DFT results

monoclinic Au₈PtZn₂ in C2/m | r²SCAN | mean ε2 over 800–2500 nm (interband only, no Drude term) 26
Y2ZrSb3 in I4/mmm | r2SCAN+rVV10 | mean ε2 over 800–2500 nm (interband only, no Drude term) 10
orthorhombic SiZnZr in Pnma | r²SCAN | mean ε2 over 800–2500 nm (interband only, no Drude term) 38
ErCuPb in P63mc | r²SCAN | mean ε2 over 800–2500 nm (interband only, no Drude term) 13
tetragonal AlCaIr₂Si in P4/nmm | r²SCAN | mean ε2 over 800–2500 nm (interband only, no Drude term) 32
SrCoGa4 in Pmma | r²SCAN | mean ε2 over 800–2500 nm (interband only, no Drude term) 25
orthorhombic Mn₅MoTa₆ in Cmmm | r²SCAN | mean ε2 over 800–2500 nm (interband only, no Drude term) 17
hexagonal AuGe₂In₃La₃ in P6̄2m | r²SCAN | mean ε2 over 800–2500 nm (interband only, no Drude term) 37
Rb2Hg2Bi in Immm | r2SCAN+rVV10 | mean ε2 over 800–2500 nm (interband only, no Drude term) 3.4
hexagonal CLu₅Si₃ in P6₃/mcm | r²SCAN | mean ε2 over 800–2500 nm (interband only, no Drude term) 24
PtCu2Au2 in Cmmm | r²SCAN | mean ε2 over 800–2500 nm (interband only, no Drude term) 25
SrNi2Al5 in Immm | r²SCAN | mean ε2 over 800–2500 nm (interband only, no Drude term) 33
rhombohedral Au₄CuInMg₂ in R3̄m | r²SCAN | mean ε2 over 800–2500 nm (interband only, no Drude term) 36
trigonal In₂MgPd₃ in P3̄m1 | r²SCAN | mean ε2 over 800–2500 nm (interband only, no Drude term) 8.1
tetragonal Ni₂Sc₂Ti in P4/mbm | r²SCAN | mean ε2 over 800–2500 nm (interband only, no Drude term) 37
FePd4Au3 in P4/mmm | r²SCAN | mean ε2 over 800–2500 nm (interband only, no Drude term) 47
La2ZrIr4Ga3 in P-4m2 | r²SCAN | mean ε2 over 800–2500 nm (interband only, no Drude term) 32
VRu5Ga4 in P4/mmm | r²SCAN | mean ε2 over 800–2500 nm (interband only, no Drude term) 29
monoclinic BaBi₂InZn in C2/m | r2SCAN+rVV10 | mean ε2 over 800–2500 nm (interband only, no Drude term) 22
hexagonal Al₃CuSn₂Y₃ in P6̄2m | r²SCAN | mean ε2 over 800–2500 nm (interband only, no Drude term) 21
Ta4Cr3Fe in Pmmm | r²SCAN | mean ε2 over 800–2500 nm (interband only, no Drude term) 32
orthorhombic AuCu₄ in Immm | r²SCAN | mean ε2 over 800–2500 nm (interband only, no Drude term) 18
Y3Pt12Zn in P4/mmm | r²SCAN | mean ε2 over 800–2500 nm (interband only, no Drude term) 37
tetragonal Rh₆RuTi in P4/mmm | r²SCAN | mean ε2 over 800–2500 nm (interband only, no Drude term) 85